First-principles data

compound; symmetry; case; theory; result
SrB2PbSe6; R-3; -; BLYP; density of states within about 0.2 eV of the Fermi level 0.629 states/eV per atom
YFe2GeP; I4mm; ε_[110] = -2.4%, uniaxial; DFT-LDA; density of states within about 0.2 eV of the Fermi level 0.626 states/eV per atom
C16H4Cl4N4; P-1; -0.5% biaxial strain in the (001) plane; HSE06+D3(BJ); computed band gap 2.33 eV
LiZnInSe3; Cm; -; MACE-MPA-0+D3(BJ) (machine-learned potential); lowest optical phonon at the zone centre (negative if imaginary) 52.14 cm⁻¹